monoclinic WAlO4 (No. 12), Fe_Al defect, sublattice concentration 1/8 / HSE06 (remark: doubtful: the cells may differ in a second way, such as a distortion that only some of them made, so their differences needn't come from the stated change) / calculated widest DOS gap near the Fermi level E_F 0.979 eV / calculated occupied-unoccupied gap 0.979 eV